Simulation summary

According to r²SCAN, a sheet of Ge3AsP2 (remark: doubtful: it includes the strain energy of another functional's geometry) has an E_mix (reference: GeP and GeAs sheets of the same type) of 4.084 meV per atom.